{"formula": "zinc-blende BSb", "xc": "DFT (LDA)", "static k value": 12}
{"formula": "SnGeTiSiO8", "sg": "Imm2", "xc": "DFT-PBEsol", "lowest ω_opt(Γ) (< 0 if imaginary) [cm^-1]": 110.4}
{"formula": "CHg2Na2Se", "sg": "P-6m2", "xc": "MACE-MPA-0 (machine-learned potential)", "lowest ω_opt(Γ) (< 0 if imaginary) [cm^-1]": -58.57}
{"formula": "CaHgP (calcium mercury phosphide)", "sg": "P-62m", "xc": "MACE-MPA-0 (machine-learned potential)", "average volume per atom [Å^3/atom]": 23}
{"formula": "ClMg2P", "sg": "R3m", "case": "biaxially strained by +2.4% in the (0001) plane, cell otherwise fixed", "xc": "MACE-MPA-0 (machine-learned potential)", "lowest ω_opt(Γ) (< 0 if imaginary) [cm^-1]": 66.95}
{"formula": "Hf2NbO6 (hafnium niobium oxide)", "sg": "P-3m1", "xc": "DFT-PBEsol", "average volume per atom [Å^3/atom]": 11}
{"formula": "V2SiO2", "case": "sheet", "xc": "DFT-PBEsol", "mean density of states in a window of roughly ±0.2 eV centred on E_F [states/eV per atom]": 0.900, "spin polarization P close to the Fermi level [%]": 40.81, "maximum local spin moment [Bohr magnetons]": 0.415}
{"formula": "Sc2GaAlN4", "sg": "Imm2", "case": "+1.5% uniaxial strain along [010]", "xc": "DFT-r2SCAN", "remark": "doubtful", "average electron effective mass [m₀]": 0.33}
{"formula": "TiMn2NbO8 (titanium manganese niobium oxide)", "sg": "Cmmm", "xc": "PET-OMat-S (machine-learned potential)", "remark": "not the ground state", "compression modulus [GPa]": 182}
{"formula": "Nb3Cr2N5 (niobium chromium nitride)", "sg": "C2/m", "xc": "DFT-PBE", "total magnetic moment per atom [μ_B/atom]": 0.5}
{"formula": "InAlO3 (indium aluminum oxide)", "sg": "R32", "xc": "DFT-PBE", "remark": "without LO-TO splitting", "highest-frequency Γ mode without LO–TO splitting [cm^-1]": 651}
{"formula": "HfZrS4", "sg": "Cmmm", "xc": "DFT-PBEsol", "relative energy vs. the P-4m2 polymorph [meV atom⁻¹]": -88.85}
{"formula": "rutile O2Sn", "case": "input structure in space group 58, Pnnm", "observed": "band gap 3.6 eV (n-type)", "xc": "PBE0@PBE", "computed E_gap [eV]": 3.5}
{"formula": "HfTe2", "sg": "P-3m1", "xc": "PBE+D3(BJ)", "average volume per atom [Å^3/atom]": 28}
{"formula": "As2Ga3InN2", "sg": "Pm", "xc": "PBE+SOC", "mean density of states in a window of roughly ±0.2 eV centred on E_F [states/eV per atom]": 0.118}
{"formula": "hcp Cu", "sg": "P63/mmc", "xc": "MACE-MPA-0 (machine-learned potential)", "remark": "without LO-TO splitting", "highest-frequency Γ mode without LO–TO splitting [cm^-1]": 236}
{"formula": "cubic perovskite CdCsF3", "sg": "Pm-3m", "case": "(111) in-plane biaxial strain of +1%", "xc": "DFT (LDA)", "average electron effective mass [m₀]": 0.38}
{"formula": "Sc2AlN3", "sg": "P-3m1", "xc": "DFT-PBE", "remark": "doubtful: it includes the strain energy of another functional's geometry", "E_f [eV/atom]": -1.6}
{"formula": "HfZr3S8 (hafnium zirconium sulfide)", "sg": "P1", "xc": "DFT-r2SCAN", "average electron effective mass [m₀]": 0.68}
{"formula": "CdMnCl4 (cadmium manganese chloride)", "case": "2D form, +2% in-plane uniaxial strain perpendicular to the shortest lattice vector, other dimensions fixed", "xc": "PBE+U", "average electron effective mass [m₀]": 0.47}
{"formula": "Ge5SiSn2", "sg": "Aem2", "xc": "GFN1-xTB (tight binding)", "average volume per atom [Å^3/atom]": 26}
{"formula": "intermetallic LaRhIn5", "sg": "P4/mmm", "xc": "PET-OMat-S (machine-learned potential)", "average volume per atom [Å^3/atom]": 25}
{"formula": "STeZn2", "sg": "P3m1", "case": "(11-20) in-plane biaxial strain of -2.25%", "xc": "DFT-PBEsol", "lattice parameter along the a axis [angstrom]": 3.992, "length of lattice vector c [angstrom]": 6.496, "ρ_calc [g/cm³]": 5.269, "mean distance to the closest neighbouring atom [angstrom]": 2.374, "d_min(Zn–first shell) [angstrom]": 2.290, "longest Zn bond length in the first coordination shell [angstrom]": 2.595}
{"formula": "Ta2VMn", "sg": "P2/m", "xc": "DFT-PBE", "compression modulus [GPa]": 202}